Computed values

manganese gallium boride (Mn22GaB6) [Fm-3m] by DFT (r2SCAN) (remark: the magnetic order is undecided) -> net magnetic moment μ 0.12 μ_B/atom
Sr3Au2O4 [C2/m] by DFT (r2SCAN) -> formation energy -2.03 eV/atom
ruthenium aluminum silicide (RuAl2Si) [R3m] by DFT (r2SCAN) -> net magnetic moment μ 0.00 μ_B/atom
MgGaBi [P3m1] by r2SCAN+rVV10 -> formation energy 0.03 eV/atom
TaRu3TiSr6O18(0001) [R3] by DFT (r2SCAN) -> surface energy γ 0.68 J/m2
TiNiB6N6F6 [P-3] by r2SCAN+rVV10 (remark: the magnetic order is undecided) -> maximum local magnetic moment 1.72 μB, net magnetization 0.12 T
titanium iron cobalt silicide (Ti2FeCoSi) [Cm] by DFT (r2SCAN) -> maximum local magnetic moment 2.35 μB, net magnetization 0.30 T, magnitude of the spin polarisation P at the Fermi energy 6 %
silver copper selenide (AgCu2Se2) [Pmma] by r2SCAN+rVV10 -> volume per atom 18.6 Å^3/atom